| Formula | Space group | System | Functional | Result |
|---|---|---|---|---|
| vanadium(II) oxide | Pmmn, orthorhombic | - | r2SCAN, by a search for non-collinear orders | net moment with spins free to turn 0.00 μB per formula unit |
| Cu1 Li2 O4 V1 (010) surface | Pmn21, orthorhombic | - | r2SCAN | ionization potential 3.9 eV |
| Bi1 Po1 Sb1 | P3m1, trigonal | - | r2SCAN+rVV10 | volume 35 Å³ per atom |
| Ba1 F6 Te1 | R-3, rhombohedral | gap: G0W0 | the Bethe-Salpeter equation (on r2SCAN's bands) | binding energy of the lowest singlet exciton by the Bethe-Salpeter equation 1.413 eV; height of the first bright exciton above the lowest singlet 0.000 meV; separation of the lowest singlet from the first that isn't dark 0.000 meV; total oscillator strength of the first bright exciton 3.62 per nm³; best-polarised oscillator strength of the first bright exciton 5.4 per nm³; height of the lowest singlet exciton above the lowest triplet 1612.8 meV |